Calculated properties

[r2SCAN+U with the gap of HSE06, with independent particles] Ni9O10 (P-1): Im(ñ) of the film at 365 nm = 0.51, refractive index n of the film at 365 nm = 2.36
[r2SCAN, for the best-conducting or the mean polarisation] tantalum hemicarbide (Pnnm, no. 58) (remark: above a zero of ε1 at 0.63 eV that is too damped to count): first plasmon energy E_p (best-conducting or mean polarisation) = 22.40 eV
[r2SCAN+U] Cu2NiTiO4 (P2/m), gap: HSE06, wavelength: 589, thickness: 500: theoretical Kane energy E_P of the lowest direct interband transition = 0.48 eV
[DFT-PBEsol] Sc7As5Te2 (01-18) surface (R-3m, no. 166): WF = 3.20 eV